HSE06 gives Ba7CuFe8As16O44 (Pm) a volume of 16 Å³/atom.